DFT results

We ran harmonic transition-state theory on optB88-vdW//rev-vdW-DF2 on the reaction Rh(CH2CHCH2)3* → Rh(CH2CHCH2)2* + CH2CHCH2* on Rh(111) precovered with 10.2 O per nm² (1.57 nm² cell) (remark: the same calculation in rev-vdW-DF2 missed its lab check on clean surfaces' barriers; an adsorbed state may be short-lived; the path may rise further; only an estimate, as no saddle converged; may be too fast, as any rise to the separated fragments isn't counted) and found that its log10 of the forward rate constant in s⁻¹ (200 °C) is 10.1, its log10 of the forward rate constant in s⁻¹ (300 °C) is 10.5 and its log10 of the forward rate constant in s⁻¹ (400 °C) is 10.9.